Simulation summary

| Formula | Space group | Functional | Magnetization M [μB per atom] |
|---|---|---|---|
| orthorhombic PbLuCuSe₃ | Cmcm | r2SCAN | 0.0 |